Simulation summary

Crystal & Symmetry & Case & Method & Density of states within about 0.4 eV of the Fermi level [states/eV per atom] \\
\hline
Sc2Ru3In & Cmmm & - & vdW-DF-cx & 0.959 \\
Cu1 Se1 Y2 & No. 166 & Hf_Y center, 1 out of 14 & HSE06 & 0.534 \\